Formula; Space group; Case; Theory; Result
ordered PbS0.5Se0.5; Pm; P_S center (site 1 of 3), 1-in-12 replacement; r2SCAN meta-GGA; "lattice constant a 6.074 Å; lattice constant b 6.075 Å; lattice constant c 9.576 Å; mean distance from the doped site to its 6 nearest neighbours 2.920 Å; change in volume per atom -0.754 %"
rock-salt SnTe; -; vanadium atom occupying a Sn lattice site, 1-in-16 replacement; DFT (PBEsol); "lattice constant a 6.246 Å; mean distance from the doped site to its 6 nearest neighbours 2.891 Å; change in volume per atom -2.114 %"